We ran DFT (r2SCAN) on ScAg₂In₄ (P4/mmm) (remark: metallic, and in good metals electrons carry most of the heat) and found that its electronic thermal conductivity by Wiedemann Franz at 300 K is 43 W/(m K), its bulk over shear modulus is 2.32, its longitudinal sound speed is 3.79 km/s, its transverse sound speed is 1.98 km/s, its mean sound speed is 2.22 km/s, its Debye temperature is 235 K and its minimum lattice thermal conductivity is 0.55 W/(m K).
We ran DFT (r2SCAN) on Y₃Pd₁₂Sb (P4/mmm) and found that its states at Fermi level with spin-orbit coupling is 0.27 per eV per atom.
We ran hybrid DFT (HSE06) on C6H4CuN2O10 (C2/c) and found that its sizes of the largest moments within atomic spheres (Cu) is 0.80 μB.
We ran DFT (r2SCAN) on Ta₄Nb₅Pd₂ (P1̄) and found that its bulk modulus is 189 GPa.
We ran hybrid DFT (HSE06) on Na₅TlF₈ (I4̄) and found that its calculated least direct gap is 5.29 eV, its calculated band gap with spin-orbit coupling is 5.29 eV and its calculated least direct gap with spin-orbit coupling is 5.29 eV.
When Y6As3PSe2 (C2/m) is calculated with DFT (r2SCAN), the states at the Fermi level is 0.27 per eV per atom.
When La₁₁Fe₄Ga₉ (Cmmm) is calculated with DFT (r2SCAN), the net magnetic moment is 0.00 μB/atom.
We ran r²SCAN+rVV10 on Ta2PtSe4S2 (C2/m) and found that its field gradient Vzz (Ta) is -11.5 ×10²¹ V/m², its field gradient's asymmetry (Ta) is 0.96, its quadrupole coupling size (Ta) is 884 MHz, its highest NQR line (Ta) is 171 MHz, its field gradient Vzz (S) is 7.45 ×10²¹ V/m² and its field gradient's asymmetry (S) is 0.77.
We ran DFT (r2SCAN) on SrPdPtSn₂ (P4/nmm) and found that its density is 8.95 g/cm³.
We ran r²SCAN+rVV10 on Ba5BiSbO2 (P4/mmm) and found that its nearest neighbours (Ba–O) is 2.54 Å, its nearest neighbours (Ba–Bi) is 3.55 Å and its nearest neighbours (Ba–Sb) is 3.78 Å.
When CsNa₂CuO₂ (I4/mmm) is calculated with DFT (r2SCAN), the energy above hull is 1 meV/atom, the cohesive energy is 3.28 eV/atom and the density is 4.30 g/cm³.
We ran DFT (r2SCAN) on CaNi₅Si₂ (Immm) and found that its unscreened plasma energy of free electrons is 3.87 eV, its least unscreened plasma energy over polarisations is 2.95 eV, its lowest plasmon is 17.62 eV, its plasmonic quality −ε1/ε2 at 633 nm is 0.46, its sunlight absorbed by an opaque piece is 37 % and its daylight through a 10 nm film is 29 %.